First-principles data

[MACE-MPA-0 (machine-learned potential)] Y4SiAs2Se [No. 119]: elastic stiffness constant C44 = 35.68 GPa, Poisson's ratio (Hill) = 0.231, longitudinal sound velocity v_l (polycrystalline) = 5.117 km/s, polycrystalline transverse sound velocity = 3.028 km/s, Debye temperature Θ_D from the average sound velocity = 341.9 K